DFT results

Crystal & Space group & System & Theory & Result \\
\hline
Co4NiAl5(110) surface & P4/mmm, tetragonal & 8.0-Å-thick slab & DFT (r2SCAN) & ⟨d_NN⟩ 2.410 angstrom; distance between the top and bottom atomic planes of the slab 6.224 angstrom; smallest interatomic separation 2.357 angstrom \\
L12 TiRh3(111) surface & - & 8.8-Å-thick slab & DFT (r2SCAN) & ⟨d_NN⟩ 2.559 angstrom; distance between the top and bottom atomic planes of the slab 6.541 angstrom; smallest interatomic separation 2.552 angstrom \\
CaPt2Ga2 & - & film with its surfaces parallel to the (100) planes, approximately 8 Å thick, indexed in the ordered unit cell, with Sr on the outermost Ca sites & DFT (PBEsol) & ⟨d_NN⟩ 2.620 angstrom; thickness d from the bottommost to the topmost atom 6.219 angstrom; distance from a substituted site to the nearest host atom in the film 3.141 angstrom \\
Ta5Mo3(010) surface & C2/m, monoclinic & 8.0-Å-thick slab & DFT (r2SCAN) & ⟨d_NN⟩ 2.637 angstrom; distance between the top and bottom atomic planes of the slab 6.223 angstrom; smallest interatomic separation 2.449 angstrom \\